Computed values

Ti2Ta3Ge3 in P63/mcm by r2SCAN (remark: doubtful: a reported test of magnetic order or of stability may not show what is said of it) → density of states within about 0.4 eV of the Fermi level 0.724 states/eV per atom
Ga3AlSb2As2 in Amm2, No. 38 by PBEsol (remark: doubtful: two programs disagree under PBEsol) → volume 27.2 Å³/atom